Calculated properties

[r2SCAN+rVV10 with HSE06 band edges] Ni(111) on SnO(001) (litharge structure): n-type barrier height = -0.16 eV